At the DFT-PBE level, TaHf₂VC₂ (tantalum hafnium vanadium carbide) (space group Cm) shows a formation energy of -0.5 eV per atom.